First-principles data

PBEsol predicts that the Si adatom on Si-terminated C11b WSi2(001) (ideal cut, lowest-energy termination) (remark: not checked against measurements; this ideal face wouldn't be stable in equilibrium; may not be converged with the cell's size) has an effective formation energy with chemical potentials set by the stoichiometric bulk crystal at 300 °C of -0.97 eV.
HSE06 gives silicon on the aluminum site near the interface of a-Al2O3 on a-InGaZn4O7 (0.5 Å into the amorphous Al2O3 from interface 1, at a site bonded to 5 O) (remark: one site in one model; shallow levels aren't counted) a stable defect charge from VBM to CBM of amorphous InGaZn4O7 of 1 e.
r2SCAN+rVV10//rev-vdW-DF2 predicts that C2H5* dissociation into CH3* and CH2* on Rh(100) (remark: not checked against measurements) has a surface reaction energy ΔE, each adsorbate in its own cell of -0.17 eV.
ωB97M-V//ωB97X-D3(BJ) predicts that the gas-phase dissociative ionization MoO2Cl2(thf) + e⁻ → MoO2Cl2⁺ + C4H8O + 2 e⁻ (thf: tetrahydrofuran) (remark: not checked against measurements) has an Eth (thermochemical, 0 K) of 12.25 eV.
r2SCAN+rVV10 gives the reaction CCTBA → CO* + C11H10Co2O5* (dissociative adsorption) on bare Mo(110) (1.12 nm² cell) (remark: the saddle may be that of another motion) a ΔZPE‡ (transition state minus adsorbed state) of 0.00 eV and a ZPE correction to the transition state energy, referenced to the separated reactants of -0.12 eV.
r2SCAN-D4//ωB97X-D3(BJ) gives the gas-phase abstraction Al(CH3CH(CH3)O)(CH3)2 + H → Al(CH3CH(CH2)O)(CH3)2 + H2 (remark: the same calculation in ωB97M-V missed its lab check on activation energies) a 298 K activation enthalpy for the doublet channel measured from the separated-reactant asymptote of 2.6 kJ/mol.
rev-vdW-DF2 gives an ordered monolayer of the phosphonic acid C12H11O3P (R-PO(OH)2 → RPO3H* + ½ H2, R = biphenyl-4-yl) on bare Al(111) (3.63 molecules per nm², 1 per cell) (remark: this kind of calculation missed its lab check; such changes were mostly too negative; a thicker slab binds a little more weakly) a work function difference (coated minus uncoated) of -1.68 eV.
r2SCAN+rVV10 gives the band of the antisymmetric C-H stretch of CH3 bonded to N (one mode per cell) at the reacting site after the step N-Hf(NH2)(NEtMe)2* + NH3 → N-Hf(NH2)2(NEtMe)* + HNEtMe (earlier: Hf(NEtMe)4 binds at N-H and loses NEtMe as HNEtMe, then NH3 replaces the grafted group's NEtMe with NH2, releasing HNEtMe) on β-Si3N4(0001) (NH2: 6.0 nm⁻², NH: 6.0 nm⁻²) (1.5 nm² cell) (remark: such values missed their lab check in r2SCAN+rVV10; the product may have lower forms) a harmonic frequency of 3079 cm^-1, a fundamental frequency in the Morse oscillator model of 2950 cm^-1 and a harmonic frequency of the deuterated isotopologue (D replacing H) of 2275 cm^-1.
RPBE at r2SCAN's lattice predicts that interstitial hydrogen complexed with interstitial hydrogen in CaF2 in Fm-3m (charge 0, D3d symmetry, local vibrational mode: the 2nd highest of 3, mainly a rattling of the whole H2 molecule, 2-fold degenerate) has a harmonic vibrational frequency of 732 cm^-1.
PBEsol predicts that randomly placed Mg atoms on Ir sites in Ir in Fm-3m (2.9 per 100 lattice sites) has a d_min(Mg–Mg) of 2.74 Å, a closest Mg···Ir contact of 2.68 Å and a d_min(Ir–Ir) of 2.65 Å.
r2SCAN+rVV10 predicts that polar Pca2₁ HfO2 containing Er on 6.25% of cation sites together with compensating O-site vacancies on 1.56% of O sites ((111) film at 0% biaxial strain, one quasi-random Hf30Er2O63 cell, uniform polarization reversal through the tetragonal structure) (remark: not checked against measurements) has an energy barrier for polarization reversal of 68.7 meV per formula unit, an end-point energy difference of the switching path (final minus initial) at fixed dopant arrangement of 15.8 meV per formula unit, a spontaneous polarisation along c, taken as half the switched charge of 49.4 μC/cm2 and an OOP spontaneous polarization of 28.7 μC/cm2.
r2SCAN+rVV10//rev-vdW-DF2 gives CH3 adsorbed on Al-terminated RuAl(100) precovered with 2.5 Me-amd per nm² (1.61 nm² cell, Me-amd: N,N'-dimethylacetamidinate) (remark: the same calculation in rev-vdW-DF2 missed its lab check on clean surfaces; the clean surface's cell may differ in width) a ΔΔE_ads vs. clean surface (positive = weaker binding) of -0.08 eV.
binary-encounter-Bethe (BEB) theory on G0W0 levels//ωB97X-D3(BJ) gives gaseous GeMe3(O2CH) (name: (formato)trimethylgermane) (remark: not checked against measurements) a position of the maximum in the electron ionisation cross-section of 77 eV.
r2SCAN predicts that molybdenum replacing silicon in 3C-SiC in F-43m (net spin 1 μB at charge +1 and 2 μB at charge 0) has a generalised configuration coordinate offset ΔQ between the +1 and 0 charge states of 0.56 amu^½ Å and a largest single-atom relaxation between charge states +1 and 0 of 0.05 Å.
LAK on r2SCAN geometries predicts that an O atom (bonded to 1 Ga and 3 Zn; 3.19 Å from the defect) at interstitial H (charge -1; as H on metal; nearest metals Zn at 1.6 Å, Zn at 1.7 Å, Zn at 2.9 Å, Zn at 3.1 Å and Ga at 3.2 Å) in amorphous Ga-Zn oxide (Ga:Zn = 1:2) (remark: such values missed their lab check; a learned potential made the glass; usually not the lowest form at this charge; the sign means little, as η is near 1) has a nuclear quadrupole coupling constant C_Q of ¹⁷O of -2.26 MHz.
HSE06 on r2SCAN geometries gives an O atom (bonded to 1 Ga and 2 Zn; 3.11 Å from the defect) at an O vacancy with one H 4.0 Å away (charge -1; as H on metal; the missing O was bonded to 2 Ga and 2 Zn; the metals nearest to the vacant site are Ga at 1.3 Å, Zn at 1.8 Å, Zn at 2.1 Å, Zn at 3.2 Å and Zn at 3.4 Å) in amorphous gallium-zinc oxide (1:1 Ga:Zn) (remark: such values missed their lab check; a learned potential made the glass; metals trap two of the electrons) a nuclear quadrupole coupling constant C_Q of ¹⁷O of 4.81 MHz.